Within DFT-HSE06, CoFeZr4 in I422, no. 97 is found to have a density of states within about 0.4 eV of the Fermi level of 0.623 states/eV per atom.

Mo3Nb2Ti(010) surface in Amm2, no. 38 (9.1 Å thick layer) was studied in AM05 (remark: doubtful: it includes the strain energy of another functional's geometry), where its surface energy equals 2.7 J/m².

In2Hg4AuLiS8 in Pm, no. 6 was studied in DFT-r2SCAN, where its volume equals 25 Å³ per atom.

A 2D sheet of Ga2SeS was studied in HISS, where its calculated widest gap near the Fermi level equals 3.374 eV and its calculated gap between filled and empty levels equals 3.374 eV.

Within mBEEF, As substituting for Te (site 1 of 4) in WSTe in P1 (1 in 8) is found to have a calculated widest gap near the Fermi level of 0.692 eV and a calculated gap between filled and empty levels of 0.000 eV.

Within DFT-r2SCAN, a gold-on-cobalt substitution (Au_Co) in OsCoF6 in R-3, no. 148 (1-in-4 replacement) is found to have a largest spin moment on one atom of 2.720 μB.

Within DFT-r2SCAN, Cr substituting for Ga in zinc-blende GaP in F-43m (1 in 27) is found to have a calculated widest gap near the Fermi level of 0.713 eV and a calculated gap between filled and empty levels of 0.000 eV. Experiment gives undoped GaP (sphalerite, F-43m) a band gap of 2.24 eV (298 K).

Within vdW-DF-cx, VTi3Te8 in R-3m, no. 166 (remark: doubtful: it includes the strain energy of another functional's geometry) is found to have an energy of formation of -0.6 eV per atom.